Calculated properties

With DFT (PBEsol), we obtain for Cd2Au5Ag (I4/mmm) (on the lattice of AgAu5In2) a wavenumber of the lowest-lying optical phonon at the Brillouin zone centre (negative if imaginary) of 33.91 cm-1.
Calculations on InNbO4 (F-43m) with r2SCAN meta-GGA yield a wavenumber of the lowest-lying optical phonon at the Brillouin zone centre (negative if imaginary) of 11.98 cm-1.
With N12, we obtain for SnGe6Si (P3m1) a wavenumber of the lowest-lying optical phonon at the Brillouin zone centre (negative if imaginary) of 44.99 cm-1.
Calculations on In3GaAs2Bi2 (Pmm2) with DFT (PBEsol) (remark: metallic, and in good metals electrons carry most of the heat; the lattice part leaves out scattering by electrons, so may be too high) yield a wavenumber of the lowest-lying optical phonon at the Brillouin zone centre (negative if imaginary) of 27.28 cm-1, a lattice thermal conductivity (κ_xx + κ_yy + κ_zz)/3 at room temperature of 3.438 W/(m K) and a directionally averaged lattice thermal conductivity at room temperature without isotope scattering of 3.441 W/(m K).
With r2SCAN meta-GGA, we obtain for LiRh2NiC (P4/mmm) (on the lattice of MgRh2NiC) a wavenumber of the lowest-lying optical phonon at the Brillouin zone centre (negative if imaginary) of -80.63 cm-1.
With r2SCAN meta-GGA, we obtain for IrNaRb2Cl6 (I4/m) a wavenumber of the lowest-lying optical phonon at the Brillouin zone centre (negative if imaginary) of 23.22 cm-1, an average electronic part of the relative permittivity of 2.995 and a directionally averaged long-wavelength refractive index of 1.730.
With MACE-MPA-0 (machine-learned potential), we obtain for hexagonal WSi2 (P6222) (+0.5% uniaxial strain along [1-100]) a wavenumber of the lowest-lying optical phonon at the Brillouin zone centre (negative if imaginary) of 119.8 cm-1.
With r2SCAN+D3(BJ), we obtain for Bi2SrO4 (C2/m) (+2% uniaxial strain along [001], other dimensions held) a wavenumber of the lowest-lying optical phonon at the Brillouin zone centre (negative if imaginary) of 34.82 cm-1.
Calculations on thallium hexafluorophosphate (R-3m) with rVV10 yield a wavenumber of the lowest-lying optical phonon at the Brillouin zone centre (negative if imaginary) of -42.46 cm-1.
With DFT (PBEsol), we obtain for In3N2P (P31m) a wavenumber of the lowest-lying optical phonon at the Brillouin zone centre (negative if imaginary) of 65.24 cm-1.
With DFT (PBEsol), we obtain for calcium zirconate (R-3) a wavenumber of the lowest-lying optical phonon at the Brillouin zone centre (negative if imaginary) of 159.4 cm-1, an average electronic part of the relative permittivity of 4.143, a directionally averaged long-wavelength refractive index of 2.035 and an optical birefringence (extraordinary minus ordinary) of -0.141. As measured, CaZrO3 (orthorhombic perovskite, Pnma) has a refractive index of 2.06 (at 589 nm, greatest principal value).
With DFT (PBEsol), we obtain for SnAg2In2Sb (P4mm) a wavenumber of the lowest-lying optical phonon at the Brillouin zone centre (negative if imaginary) of 29.63 cm-1.